DFT results

* a-InZnO (In:Zn = 5:1), O atom (neighbours Zn at 1.98 Å (which has 4 O), In at 2.11 Å (5 O), In at 2.22 Å (6 O), In at 2.26 Å (4 O); 2.67 Å from the defect) at an O vacancy holding one H (charge +1; as H on metal; the missing O was bonded to 4 In; nearest metals In at 2.0 Å, In at 2.4 Å, In at 2.4 Å, In at 2.9 Å and In at 3.4 Å): DFT (r2SCAN) (remark: not checked against measurements; a learned potential made the glass; without the cell's charged background, about 0.2 eV higher per unit of positive charge; with the core hole its sign may differ) O 1s XPS binding energy shift (initial-state approximation) referenced to the mean of all O sites in the defect-free film 0.70 eV, initial-state oxygen 1s core-electron binding energy minus that of the same atom without the defect 0.45 eV